DFT results

PBEsol+D3 predicts that rhombohedral GaInN2 (No. 160) has an average volume per atom of 13.4 Å^3/atom.